Computed values

zinc-blende gallium arsenide, nearest-neighbor O(As)–Ga(As) pair, charge +1, C1 symmetry, local vibrational mode: the highest of 2
functional: r²SCAN
remark: the ground state's spin is unsure; a nearby empty level may soften the modes too much; the cell may be too small
isotopic shift in harmonic frequency when the defect's ¹⁶O is replaced by ¹⁸O: -23.3 cm-1

hexagonal gallium nitride, nearest-neighbor Nᵢ–P(N) pair, charge -1, C1 symmetry, local vibrational mode: the 3rd highest of 3 found about its light atoms, shared by the defect's P and N, in a phonon gap
functional: r²SCAN
remark: its lab check passed, but had no case like this
ν_harm(¹⁵N) − ν_harm(¹⁴N) for isotopic substitution of the defect N: -3.7 cm-1

3C-silicon carbide, nearest-neighbor Hᵢ–P(Si) pair, 3C polytype, charge 0, C3v symmetry, local vibrational mode: the highest of 4 found about its light atoms, 2-fold degenerate
functional: r²SCAN
remark: the defect has a further local mode, which wasn't calculated
harmonic frequency shift on replacing the defect's hydrogen with deuterium: -384.7 cm-1
ratio of harmonic wavenumbers before and after replacing the H atom in the defect with deuterium: 1.359

2H-tungsten diselenide, nearest-neighbor O(Se)–Nb(W) pair, 2H polytype, at the measured lattice, charge -1, Cs symmetry, local vibrational mode: the 3rd highest of 5
functional: r²SCAN
isotopic shift in harmonic frequency when the defect's ¹⁶O is replaced by ¹⁸O: -25.0 cm-1